First-principles data

In₃AsSe₃ in R3m / r2SCAN+rVV10, averaged at 300 K / ⟨mh*⟩: 0.52 mₑ